Y₂GeO₅ (Cmc2₁) was studied in GGA-PBEsol, where its elastic Debye temperature equals 450.6 K. Within vdW-DF3-opt2, Hg₂BeO₃ (Imm2) is found to have a volume of 13.1 Å³ per atom. ZnMgSSe (R3m) was studied in HSEsol, where its calculated smallest direct gap equals 2.609 eV. NiSrH₆ (R3̄m) was studied in GGA-PBEsol, where its bulk modulus equals 41 GPa. Hf2V3Rh (R-3m) was studied in HSE, where its calculated band gap equals 0.00 eV. Within MACE-MPA-0 (machine-learned potential), AlGa₃Sb₂PN (Pm) (remark: doubtful: it relaxed to a cell whose proportions differ from the given one's by over 8%) is found to have a bulk modulus of 60 GPa. Within GGA-PBEsol, BaCF (C2/m) (-1.2% biaxial strain in the (001) plane) (remark: without LO-TO splitting) is found to have a top optical phonon of 1870 cm⁻¹. Within HSE, HgFe₂Y₃ (P4/mmm) (remark: not the ground state; doubtful) is found to have a shear modulus (Hill average) of 34.91 GPa, a Young's modulus (Hill average) of 88.19 GPa, an elastic constant C11 of 90.21 GPa, an elastic constant C12 of 53.68 GPa, an elastic constant C13 of 44.19 GPa and an elastic constant C33 of 94.43 GPa. Within PET-MAD-S 1.6 (machine-learned potential), MgSiPAs (I212121) is found to have an energy of formation of -0.46 eV per atom. Sc₂SeI₄ (I4/mmm) was studied in optB88-vdW, where its density of states within about 0.2 eV of the Fermi level equals 1.336 states/eV per atom. Within r²SCAN, TiSrF₅ (C2/c) (remark: doubtful) is found to have a mean electron mass of 5.14 electron masses. SnSc₄O₈ (C2/m) was studied in SevenNet-l3i5 (machine-learned potential), where its shear modulus (Hill average) equals 47.09 GPa, its Young's modulus (Hill average) equals 123.2 GPa, its Poisson's ratio (Hill average) equals 0.308, its longitudinal speed of sound in a polycrystal equals 6.408 km/s, its transverse speed of sound in a polycrystal equals 3.375 km/s and its elastic Debye temperature equals 475.6 K. Within TASK, ZnNa₂Cl₄ (Cmmm) is found to have a calculated band gap of 6.36 eV. Within r²SCANh, Cu2Ga2STe3 (C2) is found to have a volume of 24.8 Å³ per atom. Within HSE, CsKP2O4 (C2) is found to have a calculated band gap of 4.00 eV. Within PET-OMat-S (machine-learned potential), Fe₂CaSi₂ (I4/mmm) (remark: doubtful: it relaxed to a cell whose proportions differ from the given one's by over 8%) is found to have a volume of 15.4 Å³ per atom. VZr₂Ta₂N₅ (P6̄m2) was studied in SCAN (remark: doubtful: it includes the strain energy of another functional's geometry), where its energy of formation equals -1.34 eV per atom. LiNa₅TePo₂ (Imm2) was studied in optB86b-vdW (remark: doubtful: it includes the strain energy of another functional's geometry), where its energy of mixing from Na6TePo2 and Li6TePo2 in the Immm structure equals 17.50 meV/atom. Within PET-OMat-S (machine-learned potential), Pt₂Si₃ (P6₃/mmc) (remark: without LO-TO splitting) is found to have a top optical phonon of 324 cm⁻¹. L12 Cu₃Pd (Pm3̄m) was studied in LAK, where its energy of formation equals -0.10 eV per atom. Within r²SCAN, Y2RhSi2 (P4/mbm) is found to have a density of 5.852 g/cm³, a mean distance to the nearest neighbour of 2.640 Å, a lattice constant a of 6.561 Å, a lattice constant c of 4.442 Å and a mean distance from the Rh site to its 4 nearest neighbours of 2.560 Å. Within GGA-PBEsol, NbAlCa₂O₆ (I4/m) (on the lattice of Sr2AlNbO6) (remark: without LO-TO splitting) is found to have a top optical phonon of 788 cm⁻¹. Experimentally, Se (P3121) has a highest zone-centre phonon of 237 cm⁻¹ (trigonal, A1 Raman). Within r²SCAN+D3(BJ), gray Se (remark: without LO-TO splitting) is found to have a top optical phonon of 234 cm⁻¹. Zn₄S₂SeTe (Amm2) was studied in PBEsol+D3(BJ), where its hole mass (harmonic mean over directions) equals 0.284 m_e, its shear modulus (Hill average) equals 25.65 GPa, its Young's modulus (Hill average) equals 69.39 GPa, its Poisson's ratio (Hill average) equals 0.353 and its longitudinal speed of sound in a polycrystal equals 4.668 km/s.